| Crystal | Symmetry | Case | Method | Remark | Result |
|---|---|---|---|---|---|
| Al₂Te₂ClI | Cm, No. 8 | aluminum-site titanium (next to 1 Cl), 1 in every 12 substituted | r²SCAN+D3(BJ) | - | unit-cell edge length a 15.60 Å; b-axis lattice constant 4.097 Å; cell length c 6.491 Å; average distance from the impurity site to its closest neighbour 2.215 Å; relative change in volume per atom -0.528 % |
| Mo2S2SeTe | C2/m | sheet, 1 layer | rVV10 | - | formation energy from the elements -0.58 eV per atom |
| Hf₁₁WO₃ | P1, No. 1 | distant dopant pair | optPBE-vdW | - | electronic DOS in a window of about ±0.4 eV centered on the Fermi energy 0.655 states/eV per atom |
| MgCdTa2Cu8 | P-4m2 | - | GGA-PBEsol | - | volume 13.5 A^3/atom |
| IrRhNi₂Al₄ | P4/mmm, No. 123 | - | r²SCAN | - | formation energy from the elements -0.87 eV per atom |
| H₃OBr | - | neutral hydrogen vacancy defect in a sheet, cell size N_atoms = 35 | MS-B86bl | doubtful | ionization energy 7.24 eV |
| MgTi₃C | Pm3̄m, No. 221 | neutral magnesium on the titanium site, cell size N_atoms = 40 | HSE06 | - | electronic DOS in a window of about ±0.4 eV centered on the Fermi energy 0.419 states/eV per atom |
| K₂CaSn₂S₄ | C2/m, No. 12 | (0 1 0) surface, thickness t = 8.1 Å | N12-SX | - | E_vac − E_CBM 2.69 eV |
| Hf4Cu4Ge2Si2BiSb3 | Fmm2 | - | LDA+SOC | doubtful: it includes the strain energy of another functional's geometry | formation energy from the elements -0.28 eV per atom |
| CuZn₃Ga | Cmcm, No. 63 | - | rev-vdW-DF2 | doubtful: it includes the strain energy of another functional's geometry | formation energy from the elements -0.01 eV per atom |
| Be4CdZn3Te8 | P3m1 | neutral Be vacancy (site 2 of 4), 48-atom cell, from the pure elements | r²SCAN | - | defect formation enthalpy ΔHf 2.16 eV |
| α-TiCl3 | R-3 | sheet, 2 layers | LDA | - | calculated electronic band gap 0.00 eV |